Simulation summary

According to PBEsol, Sr2PtAl (No. 160) has a N(E) within ~0.2 eV of EF of 0.827 states/eV per atom and a mean magnitude of the group velocity on the Fermi surface of 4.082 10⁵ m/s.
According to r2SCAN+SOC, BaAg3In (I4mm) has a N(E) within ~0.2 eV of EF of 0.448 states/eV per atom.
According to optB88-vdW+SOC, NbTi2Se6 (No. 148) has a N(E) within ~0.2 eV of EF of 0.522 states/eV per atom.
At the LDA (VWN) level, Ta3ZrN4 (No. 187) shows a N(E) within ~0.2 eV of EF of 0.286 states/eV per atom.
At the HSE12s level, NiCu2Al (No. 216) shows a N(E) within ~0.2 eV of EF of 0.288 states/eV per atom, a mean magnitude of the group velocity on the Fermi surface of 11.46 10⁵ m/s, a Hill shear modulus of 40.75 GPa, a Young's modulus E in the Hill approximation of 111.7 GPa, an elastic modulus C11 of 154.3 GPa and an elastic modulus C12 of 139.1 GPa.
At the SCAN+rVV10 level, RuRh2Zn (No. 65) shows a N(E) within ~0.2 eV of EF of 0.967 states/eV per atom and a mean magnitude of the group velocity on the Fermi surface of 3.951 10⁵ m/s.
At the PBEsol level, LaCuO (No. 129) shows a N(E) within ~0.2 eV of EF of 0.238 states/eV per atom.
According to HSE06, Ge3S2Se2Te2 (No. 156) has a N(E) within ~0.2 eV of EF of 0.445 states/eV per atom.
At the LAK level, TaVPd2Si4 (P4/mmm) shows a N(E) within ~0.2 eV of EF of 0.476 states/eV per atom.
At the r2SCAN level, LaZn4 (No. 139) (in the LaAu4 lattice) shows a N(E) within ~0.2 eV of EF of 0.324 states/eV per atom, a free-carrier plasma energy averaged over all directions of 4.671 eV, an intraband plasma frequency ωp (E ∥ ab) of 4.580 eV, a c-axis Drude plasma frequency of 4.849 eV, a directionally averaged resistivity–mean free path product of 18.14 10⁻¹⁶ Ω m² and a basal-plane ρλ of 19.11 10⁻¹⁶ Ω m².
At the PBEsol level, AuMgBi (No. 216) (under an applied pressure of 3 GPa) shows a N(E) within ~0.2 eV of EF of 0.233 states/eV per atom and a mean magnitude of the group velocity on the Fermi surface of 8.665 10⁵ m/s.
According to MS0, SrMgCu2Ge2 (No. 164) (in the SrMgZn2Ge2 lattice) has a N(E) within ~0.2 eV of EF of 0.471 states/eV per atom.
According to SG4, V2PdCu (P4/mmm) has a N(E) within ~0.2 eV of EF of 1.051 states/eV per atom and a mean magnitude of the group velocity on the Fermi surface of 3.237 10⁵ m/s.
At the HSE06 level, NbMo3 (Immm) (at 8 GPa) shows a N(E) within ~0.2 eV of EF of 0.382 states/eV per atom and a mean magnitude of the group velocity on the Fermi surface of 8.852 10⁵ m/s.
According to r2SCAN, NbPd2Al (No. 123) has a N(E) within ~0.2 eV of EF of 0.570 states/eV per atom, a mean magnitude of the group velocity on the Fermi surface of 4.896 10⁵ m/s, a free-carrier plasma energy averaged over all directions of 5.866 eV, an intraband plasma frequency ωp (E ∥ ab) of 6.316 eV, a c-axis Drude plasma frequency of 4.844 eV and a directionally averaged resistivity–mean free path product of 9.246 10⁻¹⁶ Ω m².
At the r2SCAN+rVV10 level, HfZrMoCu (No. 216) (in the HfZrMoIr lattice) shows a N(E) within ~0.2 eV of EF of 0.668 states/eV per atom and a mean magnitude of the group velocity on the Fermi surface of 4.367 10⁵ m/s.
According to WC, CoBiSe (No. 31) has a N(E) within ~0.2 eV of EF of 0.395 states/eV per atom.
According to HSE06, RhNiAl2 (P4/mmm) has a N(E) within ~0.2 eV of EF of 0.291 states/eV per atom and a mean magnitude of the group velocity on the Fermi surface of 6.063 10⁵ m/s.
According to rSCAN, ordered Zr0.5Hf0.5S1.5Te0.5 (No. 156) (+1% biaxial (0001) strain at constant perpendicular cell length) has a N(E) within ~0.2 eV of EF of 0.205 states/eV per atom.
According to HSE06, CaYIr4 (No. 216) (+1% (001) biaxial strain) has a N(E) within ~0.2 eV of EF of 0.679 states/eV per atom, an energy relative to the unstrained structure of 2.941 meV/atom and an avg. in-plane stress (+ = tension) of 2.669 GPa.
At the PBEsol level, B1 indium arsenide (uniaxially strained by -4.5% along [110]) shows a N(E) within ~0.2 eV of EF of 0.526 states/eV per atom, a mean magnitude of the group velocity on the Fermi surface of 8.380 10⁵ m/s and a uniaxial stress σ (positive in tension) of -3.113 GPa.
According to r2SCAN, ScSnTe (No. 129) (under an applied pressure of 4 GPa) has a N(E) within ~0.2 eV of EF of 0.443 states/eV per atom.
According to revTPSS, Hf2InN (No. 160) has a N(E) within ~0.2 eV of EF of 0.353 states/eV per atom, a mean magnitude of the group velocity on the Fermi surface of 4.968 10⁵ m/s and a total energy with respect to the P63/mmc structure of 14.81 meV/atom.
At the HSE06 level, alpha-Sn (Fd-3m) (-1.2% biaxial strain in the (001) plane) shows a N(E) within ~0.2 eV of EF of 0.007 states/eV per atom, an energy relative to the unstrained structure of 2.414 meV/atom and an avg. in-plane stress (+ = tension) of -0.895 GPa.